First-principles data

Task: estimate the DFT (r2SCAN) result for an In atom (bonded to 5 O; 3.45 Å from the defect) at interstitial H (charge -1; as H on metal; nearest metals Ga at 1.5 Å, Ga at 2.5 Å, Zn at 2.8 Å, Ga at 3.3 Å and Ga at 3.4 Å) in low-density amorphous structure of InGaZnO$_4$ at 5.53 grams per cubic centimetre (remark: not checked against measurements; a learned potential made the glass; usually not the lowest form at this charge; includes a lasting rearrangement of the glass; without the cell's charged background, about 0.2 eV higher per unit of positive charge; with the core hole its sign may differ).
Answer: initial-state In 1s binding-energy shift (relative to its element's mean in the defect-free film) -0.04 eV and initial-state In 1s binding-energy shift (relative to the same atom without the defect) 0.00 eV